When a Ga atom (with a share of the trapped electrons; neighbours O at 1.88, 1.88 and 1.97 Å; nearest metal Zn at 2.51 Å; 1.41 Å from the defect) at an O vacancy (charge 0; the missing O was bonded to 2 Ga and 1 Zn; nearest metals Ga at 1.4 Å, Zn at 1.4 Å, Ga at 2.1 Å, Zn at 3.5 Å and Zn at 3.6 Å) in non-crystalline InGaZnO₄ formed by cooling at 3 kelvin per picosecond is calculated with HSE06 ΔSCF on r²SCAN geometries (remark: not checked against measurements; a learned potential made the glass), the gallium 2p core-level binding energy minus its mean value in the film without defects is -0.98 eV.